Simulation summary

At the DFT-PBEsol level, the (100) surface of Ta2Co [I4/mcm] (12.1 Å film) shows an E_surf of 3.23 J/m2. According to DFT-PBEsol, YbPb [P4/mmm] (remark: doubtful) has an electronic density of states near the Fermi level (within about 0.2 eV) of 1.170 states/eV per atom and a Fermi velocity averaged over the Fermi surface of 3.538 10⁵ m/s. At the DFT-PBEsol level, the (101) surface of Li4SSe [P4/mmm] (10.0 Å film) shows a mean nearest-neighbor separation of 2.476 Å, a z_max − z_min of the slab's atomic positions of 8.128 Å and a shortest interatomic distance of 2.416 Å. In experiments on undoped InS (β, orthorhombic, Pnnm), the band gap is 2.07 eV (indirect). At the HISS level, C_S in InS [Pnnm, orthorhombic] (dopant: C, 25%) shows a computed largest Eg near the Fermi energy of 1.729 eV and a computed occupied-unoccupied gap of 1.729 eV.